DFT results

At the DFT (r2SCAN) level, a Sr9Lu3ScGa2O18(01-11) slab (P-3c1) shows a specific surface energy of 1.23 J/m^2.
According to DFT (r2SCAN), a NiPt3Si4(10-2) slab (P2_1/m) (non-spin-polarized) has a specific surface energy of 1.52 J/m^2.
According to DFT (r2SCAN), the (131) surface of TaPt2 (Cmcm) has a specific surface energy of 2.36 J/m^2.
According to r2SCAN+rVV10, a BiMg2Te2(0001) slab (P-3m1) has a specific surface energy of 0.10 J/m^2.
At the DFT (r2SCAN) level, a Li3LaN2(001) slab (Pmc2_1) (remark: may be polar) shows a specific surface energy of 0.96 J/m^2.
According to r2SCAN+rVV10, an Ag2MgGeTe4(101) slab (I-42m) has a specific surface energy of 0.41 J/m^2.
At the DFT (r2SCAN) level, a Mg2PN3(101) slab (Cc) (remark: may be polar) shows a specific surface energy of 2.13 J/m^2.
According to DFT (r2SCAN), a rhombohedral NiS(11-20) slab has a specific surface energy of 0.69 J/m^2.
According to DFT (r2SCAN), a GdHfO2N(101) slab (Pnma) (remark: may be polar) has a specific surface energy of 1.65 J/m^2.
At the DFT (r2SCAN) level, a Sr5Sn2P6(110) slab (Pbam) shows a specific surface energy of 0.66 J/m^2.
At the DFT (r2SCAN) level, a Co4AlSi3(01-12) slab (R3) shows a specific surface energy of 2.23 J/m^2.
According to DFT (r2SCAN), a Sr3CuZn2Si3(302) slab (Cmcm) has a specific surface energy of 0.96 J/m^2.
At the r2SCAN+U level, the (10-14) surface of Ac2FeAlO6 (R-3) shows a specific surface energy of 1.37 J/m^2.
According to DFT (r2SCAN), a Na2S2O7(110) slab (C2) has a specific surface energy of 0.25 J/m^2.
According to DFT (r2SCAN), a LaEuN3(010) slab (Cmcm) has a specific surface energy of 0.79 J/m^2.
At the DFT (r2SCAN) level, a monoclinic Bi4Ti3O12(311) slab shows a specific surface energy of 0.93 J/m^2.
At the DFT (r2SCAN) level, the (120) surface of TaNb29O31 (P4) shows a specific surface energy of 1.67 J/m^2.
At the DFT (r2SCAN) level, a Cd3Ga2Te2O12(100) slab (I4_1/acd) shows a specific surface energy of 0.90 J/m^2.
At the r2SCAN+rVV10 level, a LiGaS2(102) slab (I-42d) shows a specific surface energy of 0.74 J/m^2.
According to r2SCAN+rVV10, a Cu2SiSe2S(100) slab (Cmc2_1) has a specific surface energy of 0.32 J/m^2.
According to DFT (r2SCAN), the (001) surface of Mg2Ni2Ir11Cu3Zn2 (Pmm2) has a specific surface energy of 1.97 J/m^2.
According to DFT (r2SCAN), the (0001) surface of Cu3Sn (P63/mmc) has a specific surface energy of 1.03 J/m^2.
According to r2SCAN+rVV10, a Zn4Be16Se19(111) slab (I-4) has a specific surface energy of 0.89 J/m^2.
According to r2SCAN+rVV10, an AuSb16F47(010) slab (P1) has a specific surface energy of 0.36 J/m^2.
At the r2SCAN+rVV10 level, a LiGaO2(001) slab (Pnma) shows a specific surface energy of 0.58 J/m^2.
According to r2SCAN+U+rVV10, the (011) face of Cu3O2(O2) (P-1) (remark: may be polar) has a specific surface energy of 1.05 J/m^2.
According to DFT (r2SCAN), a HfTi2N3(100) slab (Cmmm) has a specific surface energy of 1.52 J/m^2.
At the DFT (r2SCAN) level, a Mn3Co(100) slab (P4/mmm) shows a specific surface energy of 1.99 J/m^2.
According to DFT (r2SCAN), a Co3B(110) slab (Pnma) has a specific surface energy of 2.54 J/m^2.
According to DFT (r2SCAN), the (010) surface of orthorhombic Fe3B (Pnma) has a specific surface energy of 2.83 J/m^2.
According to DFT (r2SCAN), a NbAs2(10-1) slab (C2/m) has a specific surface energy of 1.06 J/m^2.
According to DFT (r2SCAN), the (10-10) surface of TiW4C5 (P63/mmc) has a specific surface energy of 3.50 J/m^2.